With r²SCAN, we obtain for NbMo7 (space group P4/mmm) a ρ × λ (worst axis) of 9.44 ×10⁻¹⁶ Ω m².
With r²SCAN, we obtain for CoSnS (space group Pmn2$_{1}$) a ρ × λ (worst axis) of 47.0 ×10⁻¹⁶ Ω m².
Calculations on MnCo3 (space group I4/mmm) with r²SCAN yield a ρ × λ (worst axis) of 12.5 ×10⁻¹⁶ Ω m² and a spin polarization P of the electric current of 72 %.
Calculations on MgGaAl$_{4}$ (space group Cmmm) with r²SCAN yield a ρ × λ (worst axis) of 8.15 ×10⁻¹⁶ Ω m².
With r²SCAN, we obtain for TaNi$_{2}$B$_{2}$ (space group I4/mmm) a ρ × λ (worst axis) of 14.6 ×10⁻¹⁶ Ω m².
With r²SCAN, we obtain for Pt$_{3}$Zn (space group Cmmm) a ρ × λ (worst axis) of 8.12 ×10⁻¹⁶ Ω m².
Calculations on Ag$_{2}$CuNpO$_{6}$ (space group C2/m) with r²SCAN+U yield a ρ × λ (worst axis) of 72.8 ×10⁻¹⁶ Ω m² and a spin polarization P of the electric current of 85 %.
Calculations on Ba$_{5}$Ir$_{2}$ (space group C2/c) with r²SCAN yield a ρ × λ (worst axis) of 57.2 ×10⁻¹⁶ Ω m².
Calculations on Nb$_{3}$V$_{3}$Sb$_{2}$ (space group Pmm2) with r²SCAN yield a ρ × λ (worst axis) of 35.1 ×10⁻¹⁶ Ω m².
Calculations on Sr2AuAl3 (space group Fmmm) with r²SCAN yield a ρ × λ (worst axis) of 28.3 ×10⁻¹⁶ Ω m².
With r²SCAN, we obtain for YCo$_{3}$Zn$_{2}$ (space group P6/mmm) a ρ × λ (worst axis) of 22.8 ×10⁻¹⁶ Ω m² and a spin polarization P of the electric current of 57 %.
Calculations on Sc5ZrZn4 (space group P4/mmm) with r²SCAN yield a ρ × λ (worst axis) of 33.6 ×10⁻¹⁶ Ω m².
Calculations on Sc$_{2}$RuIrGa$_{4}$ (space group Amm2) with r²SCAN yield a ρ × λ (worst axis) of 16.1 ×10⁻¹⁶ Ω m².
With r²SCAN, we obtain for NbVWMo$_{2}$ (space group P2$_{1}$/m) a ρ × λ (worst axis) of 9.83 ×10⁻¹⁶ Ω m².
Calculations on Sr$_{4}$Mg$_{3}$Ag$_{2}$ (space group C2/m) with r²SCAN yield a ρ × λ (worst axis) of 29.9 ×10⁻¹⁶ Ω m².
With r²SCAN, we obtain for Ti$_{3}$FeCu$_{2}$Al$_{3}$ (space group P-62m) a ρ × λ (worst axis) of 21.9 ×10⁻¹⁶ Ω m².